Simulation summary

hexagonal Hf$_{4}$SnC$_{2}$Te [#187] by r2SCAN → shortest Hf–C distance 2.30 Å, shortest Hf–Te distance 2.92 Å, shortest Hf–Sn distance 3.07 Å
triclinic Pb$_{3}$Bi$_{2}$F$_{12}$ [#1] by r2SCAN → shortest Bi–F distance 2.12 Å, shortest Pb–F distance 2.44 Å
monoclinic CsAgPaSe$_{4}$ [#11] by r²SCAN+rVV10 → shortest Ag–Se distance 2.51 Å, shortest Pa–Se distance 2.72 Å, shortest Cs–Se distance 3.48 Å
trigonal BaYPuO$_{6}$ [#163] by r2SCAN → shortest Pu–O distance 2.00 Å, shortest Y–O distance 2.26 Å, shortest Ba–O distance 2.72 Å
monoclinic Y$_{2}$Ni$_{6}$Ga [#12] by r2SCAN → shortest Ni–Ga distance 2.39 Å, minimum Ni–Ni interatomic distance 2.40 Å, shortest Y–Ni distance 2.75 Å
triclinic C$_{13}$H$_{11}$AgClN$_{3}$ [#2] by r²SCAN+rVV10 → shortest C–H distance 1.08 Å, shortest C–N distance 1.33 Å, minimum C–C interatomic distance 1.35 Å, shortest Ag–C distance 2.07 Å, shortest Ag–Cl distance 2.39 Å
monoclinic YAuTe$_{2}$ [#8] by r²SCAN+rVV10 → shortest Au–Te distance 2.73 Å, shortest Y–Au distance 2.99 Å, shortest Y–Te distance 2.99 Å
tetragonal BaIrCuGa$_{2}$ [#123] by r2SCAN → shortest Ir–Ga distance 2.37 Å, shortest Ir–Cu distance 2.54 Å, shortest Ba–Cu distance 3.35 Å